| Crystal | Symmetry | Theory | Remark | Energy of mixing from Tl2CdGeSe4 and In2CdGeSe4 in the I-42m structure [meV/atom] |
|---|---|---|---|---|
| TlInCdGeSe$_4$ | I222, No. 23 | r²SCAN0 | doubtful: the cell and its end members may not have kept one structure | 1.085 |